Simulation summary

wurtzite CdSe, biaxially strained by +2.4% in the (0001) plane, cell otherwise fixed
functional: bond-order (force field)
energy relative to the unstrained cell: 11.54 meV/atom
mean in-plane stress, positive in tension: 2.656 GPa

ordered Sn₀.₅Ge₀.₅O₂ in Pmn2₁, no. 31, strained +1.12% in shear between [001] and [100]
functional: rigid-ion Morse (force field)
energy relative to the unstrained cell: 0.490 meV/atom
shear stress: 1.314 GPa

Cu₇Al in R3̄m, no. 166, -0.8% (112̄0) biaxial strain
functional: GFN1-xTB (tight binding)
energy relative to the unstrained cell: 0.195 meV/atom
mean in-plane stress, positive in tension: -0.436 GPa

LaGdB₁₂ in Fm3̄m, no. 225, +1% uniaxial strain parallel to [110]
functional: MACE-MPA-0 (machine-learned potential)
energy relative to the unstrained cell: 0.602 meV/atom
uniaxial stress, positive in tension: 1.893 GPa

ordered CoSn₀.₅Si₀.₅ in Imm2, no. 44, -3% (100) biaxial strain
functional: GGA-PBE
remark: doubtful
energy relative to the unstrained cell: 26.08 meV/atom

Hf₄N₃ in I4/mmm, no. 139, uniaxial strain ∥ [001]: +1.5%, transverse dimensions constant
functional: PET-OMat-S (machine-learned potential)
energy relative to the unstrained cell: 3.567 meV/atom
uniaxial stress, positive in tension: 5.652 GPa

TiSi₂O₆ in C222, no. 21, +2.4% (100) biaxial strain
functional: PET-MAD-S 1.6+D3(BJ) (machine-learned potential)
energy relative to the unstrained cell: 8.347 meV/atom
mean in-plane stress, positive in tension: 3.692 GPa

griceite (LiF), -0.5% uniaxial strain parallel to [001]
functional: GGA-PBEsol
energy relative to the unstrained cell: 0.072 meV/atom
uniaxial stress, positive in tension: -0.553 GPa